1. bare W(110) vs. a-SiO2 (4.1 OH/nm²), initial uptake of methoxo(methyl)bis(methylcyclopentadienyl)hafnium after the inhibitor (dimethylamino)trimethylsilane (100 Pa; a layer with a one-molecule gap in each cell wherever it stays), precursor at 10 Pa: transition-state theory on rev-vdW-DF2//r²SCAN+rVV10 (no better than guessing on published processes) (remark: this method missed its lab check on sticking probabilities; first steps on ideal surfaces, not a film's selectivity; one patch of a glass that a learned potential made; the reference surface relaxed to a lower form; the slab has a lower form; this approach missed its lab check on selectivity; uptake on SiO2 may be too high; uptake on W(110) is rough) log10 of the uptake selectivity for W(110) over SiO2 (ratio of rates) at 150 °C 9.3